[HSE06 on r2SCAN geometries] ZnS (space group P63mc), I2 stacking fault on (0001): change in electron potential energy across the fault in the direction of the cation face = -0.028 eV
[rev-vdW-DF2] atomic H on the mixed Si/Ti-terminated Ti₅Si₃(0001) surface (remark: the program warned about an electronic state): ΔΦ (after minus before adsorption) at one adsorbate per 1.44 nm² = -0.02 eV, maximum harmonic vibrational wavenumber of the adsorbate = 1125 cm⁻¹
[r2SCAN+rVV10//rev-vdW-DF2] the reaction cyclo[CH2CH2CH2CH2CH2]* → cyclo[CH2CH2CH2CH2CH]* + H* on Si-terminated tetragonal MoSi2(112) (remark: not checked against measurements): ΔE of reaction with adsorbates at infinite separation = -0.96 eV
[RPBE//rev-vdW-DF2] the reaction Zn(C2H5)2F* → Zn(C2H5)2* + F* on Ru(0001) (remark: only an estimate, as no saddle converged; a reactant or product has no intact minimum; further bonds break past the saddle; the top lies below the separated reactants or products): activation energy from the adsorbed reactant = -0.19 eV